* Ga₄Co₃ in R-3m: r2SCAN E_f -0.16 eV/atom
* TaCoRu in P63/mmc: r2SCAN average Bader charge of Ta 1.34 e, average Bader charge of Co -0.62 e, average Bader charge of Ru -0.72 e
* SnAuPSe₃ in P-1: r2SCAN+rVV10 E_f -0.15 eV/atom
* In₂La₆NF in Fm-3m: r2SCAN+rVV10 N(EF) 0.58 per eV per atom
* C₁₁H₈FNO in P-1: r2SCAN+rVV10 m*_DOS (electrons) 12 m_e, CB effective density of states at room temperature 1e+21 cm⁻³, energy difference between the first and second conduction bands 0.00 eV, hole effective mass mh* 3.9 m_e, density of states effective mass of holes 5.3 m_e, effective density of states for holes at room temperature 3.1e+20 cm⁻³
* Zn₂LaLiH₈ in P-3: r2SCAN shifted to the HSE06 gap refractive index n (λ → ∞) 2.14, electronic dielectric constant 4.56, 589 nm refractive index 2.25, long-wavelength refractive-index anisotropy 0.052, birefringence Δn at 589 nm 0.083, Abbe number (νd) 13
* Y₄Te₂SeS₄ in C2/m: r2SCAN+rVV10 EFG Vzz (Y) 2.13 ×10²¹ V/m², yttrium electric field gradient (EFG) asymmetry parameter 0.43, EFG Vzz (Te) 75.6 ×10²¹ V/m², tellurium electric field gradient (EFG) asymmetry parameter 0.08, EFG Vzz (Se) -2.62 ×10²¹ V/m², selenium electric field gradient (EFG) asymmetry parameter 0.79
* NaLiMnO3 in C2/m: r2SCAN+U effective electron mass in the b direction 1.6 m_e, electron effective mass along a direction 10° from the reciprocal axis c* 1.7 m_e, electron effective mass at 10° from the a axis 3.1 m_e
* Pt₂LaGeSi in P4/nmm: r2SCAN per-atom electron population of the occupied Ge(4s) states 1.4, mean energy of the filled germanium 4s states measured from the Fermi level -8.95 eV, per-atom electron population of the occupied Ge(4p) states 2.7, mean energy of the filled germanium 4p states measured from the Fermi level -3.77 eV, per-atom electron population of the occupied Si(3p) states 2.8, mean energy of the filled silicon 3p states measured from the Fermi level -4.00 eV
* Pt₆TiSc in P4/mmm: r2SCAN calculated electronic band gap 0.00 eV
* Cs3GaGe2O7 in C2/c: r2SCAN shifted to the HSE06 gap refractive index n (λ → ∞) 1.67, electronic dielectric constant 2.79, 589 nm refractive index 1.69, long-wavelength refractive-index anisotropy 0.019, birefringence Δn at 589 nm 0.020, Abbe number (νd) 48
* Al₃Cu₂Hf₂ in Cmcm: r2SCAN ωp 3.24 eV, Fermi velocity vF (rms) 3.85 ×10⁵ m/s, figure of merit ρ0λ 20.0 ×10⁻¹⁶ Ω m², minimum plasma frequency 2.66 eV, plasma frequency along the direction where it is highest 4.01 eV, ρλ product along the best axis 14.0 ×10⁻¹⁶ Ω m²
* Mg4Ga5 in C2/m: r2SCAN modulus of rigidity (G) 22.7 GPa, modulus of elasticity in tension 59.7 GPa, Poisson's ratio 0.31, density ρ 4.32 g/cm^3, inverse volume compressibility 53.1 GPa, universal anisotropy index A^U 0.59
* InCo₄La₂Ge₃ in P-4m2: r2SCAN EFG Vzz (La) 4.65 ×10²¹ V/m², lanthanum electric field gradient (EFG) asymmetry parameter 0.88, La quadrupolar coupling constant CQ (absolute value) 23.2 MHz, highest nuclear quadrupole resonance frequency of lanthanum 4.55 MHz, EFG Vzz (In) -15.5 ×10²¹ V/m², indium electric field gradient (EFG) asymmetry parameter 0.01
* KNa3H4 in I4/mmm: r2SCAN basal-plane hole effective mass 1.9 m_e, effective mass of holes in the c direction 11 m_e
* Ga₂Pd₅Mg₁₂ in C2/m: r2SCAN average Bader charge of Mg 1.41 e, average Bader charge of Pd -2.57 e, average Bader charge of Ga -2.06 e